First-principles data

Calculations on a neutral K monovacancy in KInTe₂ (space group I4/mcm, no. 140) (32-atom cell) with r2SCAN+rVV10 (remark: doubtful: the moment doesn't fit the electron count, so bands are partly filled on this k-mesh) yield a net spin moment of the cell of 0.578 μB and a largest spin moment on one atom of 0.025 μB.

Calculations on a (1 1 0) slab of FeRh₂Al₃ (space group P4/mmm, no. 123) (6.2 Å film) with r2SCAN yield a work function of 4.76 eV.